Simulation summary

| Formula | Space group | Case | Method | Result |
|---|---|---|---|---|
| Al6CuNiIr2 | Amm2, no. 38 | at 10 GPa | r²SCAN | longest distance from Ni to its first shell of neighbours 3.059 Å; change in volume -5.053 % |
| Ni3Pt2Mn | Pmmm, no. 47 | at 8 GPa | GGA-PBEsol | longest distance from Ni to its first shell of neighbours 2.705 Å; change in volume -3.582 % |
| NiLaO3 | Imma, no. 74 | - | r²SCAN | longest distance from Ni to its first shell of neighbours 1.927 Å |
| MnPt4CoNi3 | Imm2 | +2% biaxial strain in the (001) plane | GGA-PBEsol | longest distance from Ni to its first shell of neighbours 2.791 Å; strain normal to the (001) plane -1.523 % |
| Zn2NiO4 | Imma, no. 74 | biaxial ε∥ = -2.25%, (010) plane | r²SCAN | longest distance from Ni to its first shell of neighbours 1.924 Å; strain normal to the (010) plane 1.948 % |
| ordered Sr0.25Ca1.75Ni | P1, no. 1 | - | r²SCAN | longest distance from Ni to its first shell of neighbours 2.328 Å |
| Ni6TiHf4Mg | Imm2, no. 44 | biaxial ε∥ = +1%, (001) plane | r²SCAN | longest distance from Ni to its first shell of neighbours 3.280 Å; strain normal to the (001) plane -1.129 % |
| CoNi2Cu3Al6 | Pm | +4.5% biaxial strain in the (001) plane | GGA-PBEsol | longest distance from Ni to its first shell of neighbours 2.590 Å; strain normal to the (001) plane -3.838 % |
| Fe3Ir2PdNi6 | Pmm2 | +2.4% biaxial strain in the (001) plane | GGA-PBEsol | longest distance from Ni to its first shell of neighbours 2.626 Å; strain normal to the (001) plane -2.757 % |
| NiRu3W2 | Cm, no. 8 | biaxial ε∥ = -1.2%, (100) plane | r²SCAN | longest distance from Ni to its first shell of neighbours 2.938 Å; strain normal to the (100) plane 1.421 % |
| NiIrFeNb | Pmmm, no. 47 | biaxial ε∥ = -4.5%, (001) plane | GGA-PBEsol | longest distance from Ni to its first shell of neighbours 2.653 Å; strain normal to the (001) plane 4.281 % |
| PdNi3B2 | Fmm2 | -2% uniaxial strain along [100] | r²SCAN | longest distance from Ni to its first shell of neighbours 2.221 Å; mean transverse strain 0.609 % |
| Al4NiRu3 | Cmmm, no. 65 | -0.8% uniaxial deformation along [001] | r²SCAN | longest distance from Ni to its first shell of neighbours 2.977 Å; mean transverse strain 0.226 % |
| YNiS3 | Pnma | -2% biaxial strain in the (001) plane | GGA-PBEsol | longest distance from Ni to its first shell of neighbours 2.334 Å; strain normal to the (001) plane 5.513 % |
| Fe7Ni | Cmmm | +1.2% biaxial strain in the (001) plane | GGA-PBEsol | longest distance from Ni to its first shell of neighbours 2.442 Å; strain normal to the (001) plane -0.931 % |
| NiCo3Ir | Imm2, no. 44 | biaxial ε∥ = +2%, (010) plane | GGA-PBEsol | longest distance from Ni to its first shell of neighbours 2.604 Å; strain normal to the (010) plane -2.222 % |
| Zr3NiO | Cmcm | +1% uniaxial strain along [100] | r²SCAN | longest distance from Ni to its first shell of neighbours 2.665 Å; mean transverse strain -0.282 % |
| Sn2NiLa | Cmcm, no. 63 | biaxial ε∥ = -0.8%, (001) plane | r²SCAN | longest distance from Ni to its first shell of neighbours 2.586 Å; strain normal to the (001) plane 0.621 % |
| Cu5Ni | Cmmm, no. 65 | - | r²SCAN | longest distance from Ni to its first shell of neighbours 2.518 Å |
| Ru2IrCo3Ni2 | Pmmm | -0.75% biaxial strain in the (001) plane | GGA-PBEsol | longest distance from Ni to its first shell of neighbours 2.584 Å; strain normal to the (001) plane 0.761 % |
| Ni12PtFeCo4 | P-1, no. 2 | - | GGA-PBEsol | longest distance from Ni to its first shell of neighbours 2.579 Å |
| NiMnPd6S8 | P2/m, no. 10 | +1% uniaxial deformation along [100] | r²SCAN | longest distance from Ni to its first shell of neighbours 2.210 Å; mean transverse strain -0.332 % |
| NiFe3 | P2/m, no. 10 | +1% uniaxial deformation along [100] | GGA-PBEsol | longest distance from Ni to its first shell of neighbours 2.447 Å; mean transverse strain -0.182 % |
| Ga2Ni4La3 | C2/m, no. 12 | biaxial ε∥ = +1.6%, (100) plane | r²SCAN | longest distance from Ni to its first shell of neighbours 3.252 Å; strain normal to the (100) plane -2.111 % |